Computed values

ScCu in Cmcm by r2SCAN → plasma frequency 3.48 eV, rms Fermi velocity 3.15 ×10⁵ m/s, resistivity times mean free path 13.9 ×10⁻¹⁶ Ω m², lowest plasma frequency 2.80 eV, highest plasma frequency 3.86 eV, resistivity times mean free path along best axis 12.1 ×10⁻¹⁶ Ω m²
Ti3Ta2Nb7 in Immm by r2SCAN → resistivity times mean free path along worst axis 10.2 ×10⁻¹⁶ Ω m²
Zr2V3Co in Amm2 by r2SCAN → formation energy -0.07 eV/atom
Cs3Hg2CdBr9 in P-3m1 by r²SCAN+rVV10 → formation energy -1.27 eV/atom
LiCrV2O7 in C2 by r²SCAN+U shifted to the HSE06 gap → onset of direct absorption at 1 per μm 3.40 eV, calculated onset above band gap 0.23 eV, onset of direct absorption at 10 per μm 3.82 eV, direct absorption at 589 nm 0.00 per μm, efficiency of an ideal solar cell 0.5 μm thick by direct absorption 1.8 %
Tl6PoO12 in R-3 by r2SCAN → volume 14.0 Å³/atom
C13H17NO4S in P2_1 by r²SCAN+rVV10 → electron mass (at 6° from a) 17 m_e, electron mass (along b) 20 m_e
C11H11Fe2NO7S2 in P-1 by r²SCAN+rVV10 → electrons per atom (filled shells, C 2p) 2.5, band centre from the valence band top (filled shells, C 2p) -5.79 eV, electrons per atom (filled shells, O 2p) 4.4, band centre from the valence band top (filled shells, O 2p) -6.07 eV, electrons per atom (filled shells, S 3p) 4.2, band centre from the valence band top (filled shells, S 3p) -2.90 eV
SnAtBr in Pnma by r²SCAN+rVV10 → electrons per atom (filled shells, Sn 5s) 1.9, band centre from the valence band top (filled shells, Sn 5s) -5.36 eV, electrons per atom (filled shells, Sn 5p) 1.6, electrons per atom (filled shells, At 6p) 5.2, band centre from the valence band top (filled shells, At 6p) -1.45 eV, electrons per atom (filled shells, Br 4p) 5.3
Sc2PaMoO8 in Cmmm by HSE06 → calculated band gap 2.08 eV
Sr2PuO5 in C2/c by r2SCAN → electron mass (along c) 3.3 m_e
Zr4Ir3 in R-3m by r2SCAN → permittivity at 633 nm (ε1) 1.2, permittivity at 633 nm (ε2) 19
SrCaCu in Cmcm by r2SCAN → bulk modulus 22 GPa
Pd6In2As in P-62m by r2SCAN → mean Bader charge (Pd) -0.26 e, mean Bader charge (In) 0.69 e, mean Bader charge (As) 0.17 e
Ga4Al2Bi in C2/m by r2SCAN → width of hyperbolic range 0.00 eV, mean interband ε2 from 800 to 2500 nm 104
Hf2PtAl2 in P4/mbm by r2SCAN → nearest neighbours (Pt–Al) 2.48 Å, nearest neighbours (Hf–Al) 2.77 Å
Sr2Rh4ZnGe3 in P-4m2 by r2SCAN → states at the Fermi level 0.39 per eV per atom
V10Si6P in P-31m by r2SCAN → field gradient Vzz (Si) 3.27 ×10²¹ V/m², field gradient's asymmetry (Si) 0.81, field gradient Vzz (P) -1.66 ×10²¹ V/m², field gradient's asymmetry (P) 0.00
Er6Ni2Ga in Immm by r2SCAN → absorption of a small sphere in water (400 to 700 nm) 18 μm²/μm³, absorption of a small sphere in water (700 to 1350 nm) 5.0 μm²/μm³
LaRhGa4 in Pmma by r2SCAN → nearest neighbours (Rh–Ga) 2.36 Å, nearest neighbours (La–Rh) 3.06 Å
MnCo2Ni8 in C2/m by r2SCAN → nearest neighbours (Ni–Ni) 2.44 Å, nearest neighbours (Co–Ni) 2.45 Å, nearest neighbours (Mn–Ni) 2.49 Å
Mg2HfIn in P4/mmm by r2SCAN → states at the Fermi level per eV per atom of its element (Hf 5d) 1.17, states at the Fermi level per eV per atom of its element (In 5s) 0.005, states at the Fermi level per eV per atom of its element (In 5p) 0.17
LaNiAgGa2 in P4/nmm by r2SCAN → shear modulus 30.4 GPa, Young's modulus 82.2 GPa, Poisson ratio 0.35, density 7.73 g/cm³, hydrostatic bulk modulus 93.6 GPa, universal anisotropy index 0.93
V6WAl in Pm-3 by r2SCAN → states at Fermi level with spin-orbit coupling 0.94 per eV per atom, cohesive energy with spin-orbit coupling 4.96 eV/atom